When Co on Mo's site beside an adatom of H in free-standing monolayer 2H-MoS2 is calculated with HSE06 (remark: not checked against measurements), the binding energy (positive if they attract) (between neutral defects) is 2.03 eV. We ran r²SCAN+rVV10 on a vacancy of In beside an adatom of H in free-standing monolayer InSe (remark: not checked against measurements) and found that its binding energy (positive if they attract) (between neutral defects) is 2.48 eV. When a pair of substitutional Cl atoms on adjacent top and bottom S sites in freestanding monolayer 2H-WS2 is calculated with r²SCAN+rVV10 (remark: not checked against measurements), the binding energy (positive if they attract) (between neutral defects) is 0.35 eV. We ran HSE06 on Sn_W–H_ad complex in free-standing monolayer 2H-WSe2 (remark: the same atoms are lower as another defect; not checked against measurements) and found that its binding energy (positive if they attract) (between neutral defects) is 1.74 eV. When Ti substituting for Mo adjacent to V_Te in free-standing monolayer 2H-MoTe2 is calculated with HSE06 (remark: not checked against measurements), the binding energy (positive if they attract) (between neutral defects) is 0.54 eV. When O on B's site beside O on N's site in free-standing monolayer h-BN is calculated with HSE06 (remark: the same atoms are lower as another defect; depends on the cell's size; not checked against measurements), the binding energy (positive if they attract) (between neutral defects) is 6.16 eV.